According to r²SCAN+SOC, rhombohedral Sc4IrCuZn2 (R-3m) (remark: doubtful: the average over energy may be far from the value at the Fermi level itself, and can even change the other way) has a density of electronic states g(E) within roughly 0.4 eV on either side of the Fermi level of 0.566 states/eV per atom.
According to rev-vdW-DF2, a Vac_W× center in trigonal WZrSeTe3 (P3m1) (24-atom cell) has a density of electronic states g(E) within roughly 0.4 eV on either side of the Fermi level of 0.673 states/eV per atom.